diamond-cubic Ge [#227], In-S pair (In_{Ge}–S_{Ge}), experimental lattice constants, 0 charge state, S = 1/2, approximate C_3v symmetry by r2SCAN on HSE06 geometries (remark: the cell is far too small for this state; sensitive to the k-mesh) → summed spin population Σρ(Ge) 0.94 electrons, summed spin population Σρ(In) 0.01 electrons, summed spin population Σρ(S) 0.05 electrons